Computed values

AlPd₃Ti₂Cl₂ (No. 119); PBE+D3(BJ); mean atomic volume 18 Å^3/atom
ThZn2 (P6/mmm); PET-OMat-S (machine-learned potential); VRH shear modulus G 35.94 GPa; Young's modulus (Voigt–Reuss–Hill average) 92.51 GPa; C11 135.4 GPa; C12 47.23 GPa; C13 54.00 GPa; C33 84.55 GPa
Cs2Pb2Cl3I3 (Pmmm); PET-OMAD-S+D3(BJ) (machine-learned potential) (remark: without LO-TO splitting); top zone-centre optical mode 159 cm⁻¹
Ag (No. 63); GGA-PBE; DOS near E_F (about ±0.2 eV) 0.249 states/eV per atom; average electron speed at the Fermi level 12.90 10⁵ m/s; E − E_fcc 99.94 meV/atom
LiF2H (R-3m), -2% biaxial strain in the (0001) plane; GW (G₀W₀@PBE); computed lowest direct band-gap energy E_dir 12.72 eV
Ga4AlAs5 (Imm2), -0.75% uniaxial strain along [100]; HSE06@PBE; computed energy gap 1.4 eV [expt.: Al0.2Ga0.8As (alloy, F-43m): band gap 1.76 eV (film, low temperature, -400 mV bias, photocurrent onset)]
CdMg4SSe4 (Imm2); GGA-PBEsol; computed lowest direct band-gap energy E_dir 2.050 eV
Na₃SbAs₂Cl₂ (No. 42), 3 GPa; GGA-PBEsol; mean atomic volume 21 Å^3/atom